DFT results

formula, symmetry, case, method, remark, result
TiFe4Au, F-43m, "Mn substituting for Ti, 1 in 4", r²SCAN, doubtful, density of states within about 0.4 eV of the Fermi level 0.653 states/eV per atom; spin polarisation near the Fermi level -55.81 %; net spin moment of the cell 41.2 μB; largest spin moment on one atom 3.898 μB
TiTe2, #186, "S atom occupying a Te lattice site (site 1 of 2), 1 of 16 replaced", rev-vdW-DF2, doubtful: it includes the strain energy of another functional's geometry, substitution energy -1.08 eV